Simulation summary

When a defect pair of La on the Hf site and Sn on the Hf site in monoclinic hafnium oxide (charge 0, spin 1/2, about C1 symmetry, nucleus: Hf with 7 O at 2.00 to 2.34 Å, 2.17 Å from the atom with the most spin) is calculated with PBEsol on HSE06 geometries, the spin-up minus spin-down electron count in the atom's Voronoi cell is -0.010 electrons.
When the ligand transfer F* + Si(CH3)3(NMe2) → NMe2* + SiF(CH3)3, which hands NMe2 to a top Si atom (originally bonded to 3 O and 1 F) on amorphous SiO₂ surface with an F coverage of 4.1 nm⁻² (1.45 nm^2 surface supercell) is calculated with r2SCAN+rVV10 (remark: not checked against measurements; one patch of a glass that a learned potential made; the surface is metastable, as it has a lower form), the adsorption energy of the reactant in the initial state, negative when bound is -0.55 eV, the E_rxn, isolated reactants to isolated products is -0.36 eV, the reaction energy before product desorption, relative to the separated reactants is -0.56 eV and the reaction energy of the product desorption step is 0.20 eV.